Simulation summary

- clean RuAl(110) surface, ordered monolayer of the thiol C8H18S (R-SH → RS* + ½ H2, R = octyl), grafting density 3.19 molecules/nm², 2 per simulation cell: rev-vdW-DF2 (remark: r2SCAN+rVV10's magnetism here may be an artefact) count of tail torsion angles in the gauche state 0 per cell, average number of bonds formed with the substrate 2 per molecule, average adsorbate–substrate bond length d(S–Ru) 2.33 Å